First-principles data

| Crystal | Space group | Functional | Largest spin moment on one atom [μB] |
|---|---|---|---|
| Y2CoNiO6 | R-3 | AK13 | 1.415 |